Computed values

With r2SCAN, we obtain for a (010) slab of K₂SrZn₂S₄ (C2/m, No. 12) (8.0 Å film) an electron affinity (EA) of 2.40 eV. With HSE06, we obtain for a (100) slab of ordered Cd₀.₈Zn₀.₂Te (I-4, No. 82) (15.2 Å film) an electron affinity (EA) of 4.02 eV.